Task: estimate the r2SCAN+rVV10 result for a ruthenium substitutional on platinum in PtTe (space group R-3m) (substitution level 1/14).
Answer: electronic density of states near the Fermi level (within about 0.4 eV) 0.478 states/eV per atom